Computed values

Crystal & Symmetry & System & Method & Electronic density of states near the Fermi level (within about 0.2 eV) [states/eV per atom] \\
\hline
TiIrSi & Pnma & (010) surface, 5.8 Å film & LDA & 0.816 \\